Simulation summary

## CsHoCdTe3 (Cmcm), holmium-site vacancy (V_Ho), in the growth that favours it most
r2SCAN+rVV10 with HSE06 band edges results
remark: further charges may be stable
defect formation energy E^f for a mid-gap Fermi level: 0.88 eV

## o-silicon monophosphide, hydrogen interstitial (H_i)
hybrid DFT (HSE06) results
(+/−) level relative to the valence band maximum: 1.32 eV
(+/−) level's depth below the conduction band minimum: 0.55 eV

## β-salt of tartar, oxygen interstitial (O_i)
r2SCAN with HSE06 band edges results
number of unpaired spins in charge state 0: 0.00
number of unpaired spins in charge state -1: 1
number of unpaired spins in charge state -2: 0.00

## NbWMo2B4 (001) surface (Amm2), terminated by 2 B over 2 Mo
DFT (r2SCAN) results
E_vac − E_F: 4.70 eV

## TlSe-type InGaSe2, neutral selenium-site vacancy (V_Se), Se-rich
r2SCAN+rVV10 results
remark: Another defect let the crystal relax to a form that is 35 meV per atom lower, so the crystal is unstable at 0 K
unrelaxed defect formation energy: 3.13 eV

## elemental silicon, substitutional germanium dopant (Ge_Si), in the growth that favours it most
r2SCAN with HSE06 band edges results
defect formation energy E^f for a mid-gap Fermi level: 0.06 eV

## tellurium pentoxide (P21), substitutional nitrogen impurity at the oxygen site (N_O), site 2a at 0.03 0.65 0.1
r2SCAN with HSE06 band edges results
(3+/2+) level relative to the valence band maximum: 0.68 eV
(3+/2+) level's depth below the conduction band minimum: 2.48 eV
(0/−) level relative to the valence band maximum: 1.63 eV
(0/−) level's depth below the conduction band minimum: 1.53 eV

## FeCo6Al5 (Cmmm)
DFT (r2SCAN) results
formation energy: -0.46 eV per atom